Computed values

Task: estimate the r2SCAN meta-GGA result for Sb substituting for Te (site 4 of 5) in Hf2Pt2Se3Te5 (Cm) (20% Sb).
Answer: mean density of states in a window of roughly ±0.4 eV centred on E_F 0.230 states/eV per atom

Q: What does HSE06 hybrid DFT give for neutral antisite Ni on the P sublattice (Ni_P) in HfNiP (#62) (24-atom supercell)?
A: The mean density of states in a window of roughly ±0.4 eV centred on E_F is 0.381 states/eV per atom.

Task: estimate the HSE12 result for a Sb substitutional on Si (Sb_Si) (next to 2 Ag and 1 Si) in Y3Ag2Si4 (#12) (1 out of 12).
Answer: mean density of states in a window of roughly ±0.4 eV centred on E_F 0.261 states/eV per atom

Task: estimate the HSE12s result for a neutral Sn-site vacancy (V_Sn) (site 1 of 3) in ordered Sn0.25Si0.75 (#6) (24-atom supercell).
Answer: mean density of states in a window of roughly ±0.4 eV centred on E_F 0.133 states/eV per atom

Q: What does r2SCAN meta-GGA give for Mg2Zr3Pd3 (#193)?
A: The mean density of states in a window of roughly ±0.4 eV centred on E_F is 0.746 states/eV per atom.

Q: What does WC give for ordered Cd0.75Hg0.25As2 (#21)?
A: The mean density of states in a window of roughly ±0.4 eV centred on E_F is 0.097 states/eV per atom.

Task: estimate the r2SCAN meta-GGA result for a vanadium substitutional on W (site 3 of 4) in Ta2W3 (#123) (1 out of 24).
Answer: mean density of states in a window of roughly ±0.4 eV centred on E_F 0.626 states/eV per atom

Task: estimate the DFT-LDA result for a neutral Sc-site vacancy (V_Sc) in Mg7Sc (#225) (64-atom supercell).
Answer: mean density of states in a window of roughly ±0.4 eV centred on E_F 0.715 states/eV per atom